Simulation summary

Formula; Functional; Magnitude of the SO2 adsorption energy [kJ mol⁻¹]; Magnitude of the N2O adsorption energy [kJ mol⁻¹]; Density ρ [g/cm3]; Restricting pore diameter [Å]
Cd(bipyridine)[Pt(CN)4]; r2SCAN-D4; 62.3; 28.8; 1.35; 4.2